Au3InSb2 (No. 139), (110) facet, d_slab = 11.2 Å by HSE06 -> E_vac − EF 4.66 eV